BaPdZn2Si [I4mm, #107] / HISS / atomic volume: 21 A^3/atom
Y3PBi2 [P-3m1] / PBEsol / atomic volume: 27 A^3/atom